Computed values

At the r2SCAN+rVV10 level, the (010) surface of C10H18N2O7 (Pc) (ending in H (out of CHO) over O (out of CO), HO (out of H2O), H (out of H2O), CH, C (out of CO), CO (out of CHO) and C) shows an outward shift δz of outer H atoms with respect to mid-slab of -0.01 Å.